DFT results

- ordered InSb₀.₂₅As₀.₇₅ [#215], interstitial Ni: the study of a defect (r²SCAN+rVV10, against HSE06's band edges) defect's formation energy in mid-gap, under the growth that favours it 1.58 eV, interstitial's formation energy in mid-gap, from its element 1.26 eV
- intermetallic La₄NiSn₈ [#25]: r²SCAN+rVV10 density 7.22 g/cm³, energy above competing phases 15 meV/atom, cohesive energy 4.56 eV/atom, states at Fermi level 0.36 per eV per atom
- indium aluminum nitride (InAl₂N₃) [#186]: r2SCAN meta-GGA magnetic moment 0.00 μB per atom
- NbSn₄Cd₃Cu₈Te₈Se₈ [#8]: r²SCAN+rVV10 bulk modulus 53 GPa
- Y₃GeN₂ [#194]: r2SCAN meta-GGA volume 17.6 Å³ per atom
- intermetallic Co₃Ir (111) [#221]: r2SCAN meta-GGA work function 5.15 eV
- intermetallic Ba₂Pd₁₇ (112̄0) [#166]: r2SCAN meta-GGA surface energy 1.32 J/m²
- ZnSiAsP [I212121]: r²SCAN+rVV10 formation energy -0.32 eV per atom
- intermetallic Na₁₅Sn₄ (110) [#220]: RPBE (remark: on the second side of (110), O next to Na, H to Na and Sn) barrier to splitting adsorbed H2O in RPBE 0.44 eV, transition-state energy for splitting H2O in RPBE -0.146 eV, energy of H2O's fragments side by side in RPBE -0.95 eV
- lutetium aluminum carbide (LuAl₃C₃) [#194], Mg on the Lu site: a hydrogen-like model (on r²SCAN's band mass) (remark: a hydrogen-like estimate) defect's acceptor level, above the valence-band top 0.00 eV, defect's deepest level, from the nearer band edge 0.00 eV
- zinc indium aluminum sulfide (ZnInAlS₄) [#82]: HSE06 hybrid DFT calculated least direct gap 3.33 eV
- B₆P (boron subphosphide) [#166], (101̄1) facet: band alignment in G0W0 (on r²SCAN's bands) (remark: about 0.6 eV less on a face of like energy) ionisation energy by G0W0 7.51 eV, electron affinity by G0W0 at the most stable face 4.15 eV
- ScAsS (100) [#62]: r²SCAN+rVV10 ionization energy 5.83 eV
- Bi₂GeTe₄ [#166]: r²SCAN+rVV10 exfoliation energy 19.1 meV/Å², exfoliation energy without the dispersion term 4.35 meV/Å²
- AlB2-type manganese diboride: r2SCAN meta-GGA shear modulus 165 GPa, Young's modulus 387 GPa
- ordered Mg₀.₅Cd₀.₅Se [#115]: r2SCAN meta-GGA shear modulus 16 GPa, Young's modulus 44 GPa
- chromium nitride (Cr₃N) [#182]: DFT (PBEsol) magnetic moment 0.00 μB per atom
- MgSnAsP [I212121], Sn on Mg's site: r²SCAN, against HSE06's band edges defect's deepest level, from the nearer band edge 0.66 eV
- La₃SbSe₂ [#71]: r²SCAN+rVV10 energy of the cheapest swap of two unlike atoms 6.78 eV
- cubic disilver oxide: r2SCAN meta-GGA formation energy -0.15 eV per atom; vs measured: formation enthalpy = -31.05 kJ/mol (298.15 K)
- Zr5CoSb3 [P63/mcm]: r²SCAN+rVV10 surface energy of the lowest termination of the easiest face 1.32 J/m², work function of the lowest termination of the easiest face 4.24 eV
- strontium magnesium phosphide (Sr₂Mg₂P₃) [#12], elements: metals: r2SCAN meta-GGA energy of the cheapest swap of two unlike atoms 2.52 eV
- Cs2ZnZrSe4 [Fddd], (012) surface: r2SCAN meta-GGA surface energy 0.16 J/m²
- intermetallic Dy₃U₂Ru₄ (109) [#139]: r2SCAN meta-GGA work function 3.51 eV